Simulation summary

| Crystal | Theory | Interface energy [J/m²] |
|---|---|---|
| NiSi on CdSe(10-10) | r²SCAN | 1.51 |
| RhSn<sub>2</sub> on a ZnO (0001) substrate | r²SCAN | 1.06 |
| PdGe on an AlGaN<sub>2</sub> (10-10) substrate | r²SCAN | 1.90 |
| VRh<sub>3</sub> on a diamond (001) substrate | r²SCAN | 3.96 |
| Ti<sub>3</sub>AlC<sub>2</sub> on an AlAs (001) substrate | r²SCAN | 0.34 |
| VAu<sub>2</sub> on a ZnO (10-10) substrate | r²SCAN | 0.48 |
| HfC on 6H-SiC(000-1) | r²SCAN | 1.66 |
| BaSi on a Si (001) substrate, with segregated Sb | r²SCAN | 0.23 |